Simulation summary

| formula | symmetry | system | method | remark | E_form [eV per atom] |
|---|---|---|---|---|---|
| Mo5Re | C2/m | - | MACE-MPA-0 (machine-learned potential) | - | 0.0 |
| HfZr2Si2 | P3m1 | - | MS1 | doubtful: it includes the strain energy of another functional's geometry | -0.2 |
| MnFe3Co3Pt | P4mm | - | HSE06 | not the ground state; doubtful: it relaxed to a cell whose proportions differ from the given one's by over 8% | -0.2 |
| In4PAs3 | Amm2 | - | PET-OMAD-S+D3(BJ) (machine-learned potential) | - | -0.1 |
| Rb2NiF5 | P4/mmm | ferromagnetic | WC | doubtful: it includes the strain energy of another functional's geometry | -2.4 |
| ScPt6Cd | P4/mmm | - | SCAN+rVV10 | - | -0.7 |
| Zn3S2Se | P-4m2 | - | r²SCAN | - | -0.9 |
| Sr3Mg2As4 | C2/m | - | r²SCAN | - | -1.2 |